Computed values

r2SCAN molecular dynamics gives the recoil ejection of SiF from the surface of (100) face of silicon, 2×1 reconstructed and covered with one hydrogen per dimer atom, after 0.8 hydrogen atoms per square nanometer are swapped for fluorine (8.685 eV of recoil energy imparted along the outward normal to the entire SiF moiety, attached via 3 Si–Si bonds with its Si lying 1.51 Å beneath the topmost atom, 1.18 nm² simulation cell, 0 K, single run) a net potential-energy increase ΔEp after 8.8 fs of 0.97 eV, a net potential-energy increase ΔEp after 19.3 fs of 3.01 eV, a net potential-energy increase ΔEp after 31.3 fs of 4.76 eV, a net potential-energy increase ΔEp after 44.8 fs of 5.49 eV, a net potential-energy increase ΔEp after 61.3 fs of 5.71 eV and a net potential-energy increase ΔEp after 80.8 fs of 6.38 eV.